{"compound": "GaP", "system": "Ta-on-Ga substitution (TaGa), total spin moment of 1 μB in the +1 charge state and 2 μB in the 0 charge state", "method": "DD-r²SCAN", "remark": "such values missed their lab check", "spectral width of the emission at T = 0 K (e⁻ capture, initial q = +1) [eV]": 0.14, "spectral width of the emission at T = 0 K (h⁺ capture, initial q = 0) [eV]": 0.13}
{"compound": "HfZrO4", "space_group": "Pc", "system": "Si on Hf's site next to a vacancy of O, polar orthorhombic phase, Hf and Zr in alternate (001) planes, charge +1, spin 1/2, on the O site with 2 Hf and 2 Zr at a mean 2.19 Å, about C1 symmetry, nucleus: Hf with 6 O at 2.02 to 2.28 Å, with the most spin", "method": "HSE", "remark": "hardly checked against measurements for such a metal; this charge is never the stable one; the isotropic part lacks core polarization", "hafnium-177 hyperfine interaction tensor eigenvalue closest to zero [MHz]": 116, "¹⁷⁷Hf principal hyperfine coupling constant (middle by magnitude) [MHz]": 123, "hafnium-177 hyperfine interaction tensor eigenvalue farthest from zero [MHz]": 152}